Calculated properties

| Formula | Space group | System | Method | Remark | Result |
|---|---|---|---|---|---|
| rhombohedral lead metastannate | R-3 | - | LDA | doubtful: it includes the strain energy of another functional's geometry | enthalpy of formation -1.63 eV per atom |
| tetragonal barium yttrium tantalate | - | - | r²SCAN+D3(BJ)-ATM | - | average volume per atom 15.0 Å3/atom |
| tetragonal lithium neptunium oxide Li4NpO5 | I4/m | neutral O vacancy (V_O) (next to 4 Li and 2 Np), 30 atoms per supercell | HISS | - | calculated highest occupied to lowest unoccupied eigenvalue gap 2.346 eV; net μ_spin per cell 5 Bohr magnetons; largest local spin magnetic moment μ_spin 1.649 Bohr magnetons |
| cubic palladium copper arsenide Pd2CuAs | Fm-3m | Au at the Cu position (Au_Cu), 1-in-8 replacement | r²SCAN | - | unit-cell edge length a 6.159 angstrom; average distance from the dopant site to its 8 nearest neighbors 2.787 angstrom; relative change in volume per atom 1.652 % |
| monoclinic RhPt8Pd2 intermetallic | C2/m | (100)-oriented surface, film thickness 6.8 Å | MVS | - | density of states within about 0.2 eV of the Fermi energy 1.378 states/eV per atom |
| monoclinic Ca5As4P4 (010) | C2/m | film thickness 12.1 Å | HSE06 | - | mean NN distance 2.497 angstrom; slab thickness between the outermost nuclei 10.12 angstrom; minimum nearest-neighbour distance 2.180 angstrom |
| tetragonal beryllium silver tin selenide BeAg2SnSe4 | I-42m | - | PET-OMAD-S (machine-learned potential) | - | bulk modulus K 57 GPa |
| tetragonal Fe2Y3B2N3 | I4/mmm | - | PBEsol+DMFT | - | largest lasting magnetic moment of any d shell in the paramagnetic regime 1.022 Bohr magnetons; largest instantaneous d-electron local moment 1.973 Bohr magnetons |